Calculated properties

Formula & Symmetry & System & Method & Static ω_min in the supercell (SCPH, r2SCAN-corrected ML potential, T = 10 K) [1/cm] & Static frequency of the softest cell-doubling mode at 10 K (SCPH, r2SCAN-corrected potential) [1/cm] & Lowest static optical phonon frequency at Γ (SCPH, r²SCAN-corrected potential, 10 K) [1/cm] & SCPH anharmonicity parameter σ at T = 10 K with quantum nuclear motion, using an interatomic potential corrected to the r2SCAN level & Volume at 10 K from SCPH with an r2SCAN-corrected machine-learned potential [Å^3/atom] & F_vib(10 K, SCPH, r2SCAN-corrected MLIP) [meV atom⁻¹] \\
\hline
C3LiN15Na8 & Pm-3m & temperature: 10 & self-consistent phonons (a learned potential corrected by r2SCAN, on DFT's structure as the potential relaxed it when warm) & 53 & 53 & 71 & 0.22 & 13.21 & 88.6 \\